First-principles data

Sc6O5 [C2/m, #12], neutral V_{O} center (site 3 of 3), O-rich case, periodic cell with 33 atoms
functional: r2SCAN
formation energy: 6.21 eV

SnSSe, neutral V_{Sn} center (next to 4 S and 2 Se) in a sheet, relative to the pure elements, supercell of 24 atoms
functional: SevenNet-l3i5 (machine-learned potential)
formation energy: 2.94 eV

Cs2Lu2Bi2S [I4/mmm], neutral Lu vacancy, 35-atom cell, from the pure elements
functional: MS-B86bl
remark: doubtful: it includes the strain energy of another functional's geometry
formation energy: 2.63 eV

Pb3Ga3Ge2SbO14 [P321, #150], neutral Sb_{Ga} center, relative to the pure elements, supercell of 46 atoms
functional: r2SCAN
formation energy: 3.09 eV

HfZrSnN [P-6m2], neutral Hf vacancy, 32-atom cell, from the pure elements
functional: HSE06
remark: doubtful: it includes the strain energy of another functional's geometry
formation energy: 1.67 eV

Hf3ZrS7Te [Pm], neutral S interstitial, 24-atom cell, from the pure elements
functional: r2SCAN
remark: doubtful: it includes the strain energy of another functional's geometry
formation energy: 1.09 eV

AuCu3 [Pmmm, #47], neutral V_{Au} center, Au-rich case, periodic cell with 32 atoms
functional: MACE-MPA-0 (machine-learned potential)
formation energy: 1.13 eV

MgPt2Al [P4/mmm, #123], neutral Pt_{Al} center, relative to the pure elements, supercell of 32 atoms
functional: r2SCAN
formation energy: 2.06 eV

Hf3GeO8 [P2/m, #10], neutral Ge_{Hf} center (site 2 of 2), relative to the pure elements, supercell of 24 atoms
functional: LDA
remark: doubtful: it includes the strain energy of another functional's geometry
formation energy: 7.11 eV

Ti4Nb3N7 [C2/m], neutral N vacancy (site 1 of 4), 42-atom cell, from the pure elements
functional: PBEsol
formation energy: 2.09 eV

SnGe9Si2 [Cm, #8], neutral Si_{Ge} center (site 8 of 9), relative to the pure elements, supercell of 36 atoms
functional: LDA
remark: doubtful: it includes the strain energy of another functional's geometry
formation energy: 0.11 eV

Al5NP4 [I-4, #82], neutral N_{P} center, relative to the pure elements, supercell of 30 atoms
functional: BLYP+D3
remark: doubtful: it includes the strain energy of another functional's geometry
formation energy: -0.90 eV

K2Mn3S4 [P2/c, #13], neutral V_{S} center (site 2 of 2), relative to the pure elements, supercell of 36 atoms
functional: HSE06
remark: not the ground state; doubtful: it includes the strain energy of another functional's geometry
formation energy: 3.68 eV

HgZn3SSe3 [P1, #1], neutral Se_{i} center, relative to the pure elements, supercell of 32 atoms
functional: LDA
remark: doubtful: it includes the strain energy of another functional's geometry
formation energy: 1.42 eV

ScIn [P4/mmm, #123], neutral V_{Sc} center, Sc-rich case, periodic cell with 32 atoms
functional: PET-OMat-S (machine-learned potential)
formation energy: 1.43 eV

YAuSi [P6_3mc, #186], neutral V_{Y} center, relative to the pure elements, supercell of 24 atoms
functional: WC
remark: doubtful: it includes the strain energy of another functional's geometry
formation energy: 4.18 eV

SrCu2Se2 [P-3m1, #164], neutral V_{Sr} center, relative to the pure elements, supercell of 45 atoms
functional: MACE-MPA-0+D3(BJ) (machine-learned potential)
formation energy: 3.61 eV

WRh7 [Fm-3m, #225], neutral B_{i} center, Rh-rich case, periodic cell with 32 atoms
functional: PET-MAD-S 1.6 (machine-learned potential)
formation energy: -0.20 eV

Pd5SnGe [P4/mmm], neutral Pd-on-Sn antisite, 28-atom cell, from the pure elements
functional: r2SCAN+rVV10
remark: doubtful: it includes the strain energy of another functional's geometry
formation energy: 2.16 eV

Hf2InC MAX phase [P63/mmc], neutral C vacancy, 32-atom cell, from the pure elements
functional: PET-MAD-S 1.6 (machine-learned potential)
formation energy: 3.56 eV

La2Pd4As3P [P-4m2], neutral As-on-Pd antisite (site 2 of 3), 40-atom cell, from the pure elements
functional: PET-MAD-S 1.6 (machine-learned potential)
formation energy: 1.77 eV

InCrGaF6 [C2, #5], neutral Ga_{i} center, relative to the pure elements, supercell of 27 atoms
functional: HSE06
formation energy: 1.96 eV

TiNb2WAl12 [Cmm2, #35], neutral Ti_{Al} center (next to 8 Al, 2 Ti and 2 W), relative to the pure elements, supercell of 48 atoms
functional: optB86b-vdW
remark: doubtful: it includes the strain energy of another functional's geometry
formation energy: 0.73 eV

Zr7In [Fm-3m, #225], neutral Zr_{i} center, In-rich case, periodic cell with 32 atoms
functional: r2SCAN
formation energy: 3.12 eV